Computed values

1. CaPb$_2$Te$_3$, (010) thin film, about 10 Å thick: WC conduction band minimum below the vacuum level 3.48 eV
2. CsZnInCl6 (space group P312), (11-20) surface, 6.5 Å film: HSEsol conduction band minimum below the vacuum level 3.47 eV